DFT results

| Formula | Space group | Functional | Lowest zone-center optical phonon frequency (negative if imaginary) [1/cm] | Average high-frequency dielectric constant | n∞ (orientational average) |
|---|---|---|---|---|---|
| CsNaH4N2 | Pm | r2SCAN meta-GGA | -312.0 | 2.464 | 1.570 |